Computed values

When trigonal SnPt2S6 (tin platinum sulfide) in #162 is calculated with rev-vdW-DF2, the elastic stiffness coefficient c13 is 17.42 GPa, the elastic stiffness coefficient c33 is 24.92 GPa, the elastic stiffness coefficient c44 is 7.78 GPa and the Poisson's ratio νH in the Hill approximation is 0.259.
When hexagonal MoWS2Se2 in #187 is calculated with PBE+D3(BJ), the elastic stiffness coefficient c13 is 11.66 GPa, the elastic stiffness coefficient c33 is 65.06 GPa and the elastic stiffness coefficient c44 is 21.76 GPa.